First-principles data

When tetragonal Sc5Pd4Al intermetallic [P4/mmm, no. 123] is calculated with MACE-MPA-0 (machine-learned potential), the volume is 18.4 Å³/atom.

We ran hybrid DFT (HSE06) on ZrAgInSn [Pmmm] and found that its computed band gap is 0.00 eV.

We ran DFT (r2SCAN) on the (110) surface of Pd2InAl [P4/mmm] (13.0 Å film) and found that its surface energy is 1.09 J/m2.

We ran DFT (r2SCAN) on γ-Ge3N4 and found that its lattice constant a is 8.215 Å. Experimentally, Ge3N4 (Fd-3m) has a = 8.213 Å (γ, spinel).

We ran DFT (PBEsol) on sulfur on the arsenic site (S_As) (next to 4 Ga) in trigonal indium gallium arsenide InGa2As3 [P31m, no. 157] (on 1 of 18 sublattice sites) and found that its computed gap between filled and empty levels is 0.000 eV.

We ran hybrid DFT (HSE06) on a neutral arsenic interstitial (As_i) in monoclinic ordered GaP0.75As0.25 [Pm, no. 6] (32-atom host supercell, chemical potentials taken from the elemental phases) (remark: doubtful: it includes the strain energy of another functional's geometry) and found that its formation energy is 4.32 eV.

We ran DFT (r2SCAN) on the neutral silicon vacancy (V_Si) in hexagonal Ta5Si3N [P6_3/mcm, no. 193] (simulation box of 36 atoms) and found that its mean outward shift of the defect site's first shell of neighbours is -0.026 Å and its largest shift of a host atom is 0.102 Å.

We ran PET-OMat-S (machine-learned potential) on orthorhombic hafnium zirconium iron arsenide Hf4Zr2FeAs2 [Amm2, no. 38] and found that its formation energy is -0.61 eV/atom.

When tetragonal AuAl8 intermetallic [I4/mmm, no. 139] is calculated with HSE03, the density of states within about 0.2 eV of the Fermi level is 0.290 states/eV per atom.

We ran DFT (r2SCAN) on bromine on the sulfur site (Br_S) in lautite (CuAsS) (on 1 of 8 sublattice sites) and found that its substitution energy is 0.81 eV.

We ran DFT (r2SCAN) on bismuth on the tin site (Bi_Sn) in hexagonal lanthanum tin oxide La5Sn3O [P6_3/mcm, no. 193] (on 1 of 12 sublattice sites) and found that its density of states within about 0.4 eV of the Fermi level is 0.560 states/eV per atom.

We ran DFT (PBEsol) on rhombohedral NbMo6 intermetallic [R-3, no. 148] and found that its density of states within about 0.4 eV of the Fermi level is 0.565 states/eV per atom.

When the (11-20) rhombohedral magnesium silver chloride MgAgCl3 surface [R-3, no. 148] (film 9.7 angstroms in thickness) is calculated with SOGGA, the ionization potential is 6.84 eV.

When orthorhombic strontium iron oxide Sr2FeO3 [Immm, no. 71] is calculated with TM, the density of states within about 0.4 eV of the Fermi level is 0.321 states/eV per atom, the spin polarisation near the Fermi level is -57.57 % and the largest spin moment on one atom is 2.654 μB. When Sr2FeO3 (phase not stated) is measured, the ordered moment is 3.1 μB (for Fe).

When the neutral antimony vacancy (V_Sb) (8-fold site) in tetragonal lanthanum cobalt antimonide LaCoSb2 [P4/nmm, no. 129] (simulation box of 32 atoms) is calculated with DFT (PBEsol), the density of states within about 0.4 eV of the Fermi level is 0.668 states/eV per atom, the spin polarisation near the Fermi level is -3.94 %, the net spin moment of the cell is 6.159 μB and the largest spin moment on one atom is 0.821 μB.

When the neutral niobium vacancy (V_Nb) in trigonal zirconium titanium niobium nitride ZrTi4NbN6 [P3m1, no. 156] (simulation box of 48 atoms) is calculated with DFT (r2SCAN), the mean outward shift of the defect site's first shell of neighbours is 0.021 Å and the largest shift of a host atom is 0.095 Å.

We ran DFT (PBEsol) on KNaRu2O6 [C2/c] (remark: not the ground state; without LO-TO splitting) and found that its highest zone-center phonon is 881 cm-1.

When rhombohedral Co4Ni2Al9 intermetallic [R3, no. 146] is calculated with PET-OMat-S (machine-learned potential), the volume is 13.7 Å³/atom.

When a neutral antimony antisite on the palladium site (Sb_Pd) (site 2 of 5) in tetragonal scandium palladium antimonide Sc3Pd12Sb [P4/mmm, no. 123] (simulation box of 32 atoms) is calculated with DFT (r2SCAN), the density of states within about 0.4 eV of the Fermi level is 0.465 states/eV per atom.

We ran GAM on the neutral molybdenum vacancy (V_Mo) (site 4 of 7) in triclinic Ta2Mo13 intermetallic [P-1, no. 2] (Mo-rich limit, 30-atom supercell) (remark: doubtful: it includes the strain energy of another functional's geometry) and found that its formation energy is 5.23 eV.

We ran DFT (r2SCAN) on a neutral zirconium antisite on the hafnium site (Zr_Hf) in rhombohedral HfZrCS [R3m, no. 160] (simulation box of 28 atoms) and found that its mean outward shift of the defect site's first shell of neighbours is 0.023 Å and its largest shift of a host atom is 0.023 Å.

We ran hybrid DFT (HSE06) on iodine on the selenium site (I_Se) in a sheet of SbSeCl (on 1 of 10 sublattice sites) (remark: doubtful: it includes the strain energy of another functional's geometry) and found that its substitution energy is 0.86 eV.

We ran DFT (r2SCAN) on triclinic Ge3SSeTe [P1, no. 1] and found that its lattice constant a is 3.964 Å, its lattice constant b is 8.538 Å and its lattice constant c is 9.452 Å.

When As substituting for Ge in GeSi7 [R-3m] (under +0.8% of biaxial strain in the (0001) plane ({111} on the underlying cubic axes), 25% As) is calculated with HSE12s, the density of states within about 0.4 eV of the Fermi level is 0.374 states/eV per atom.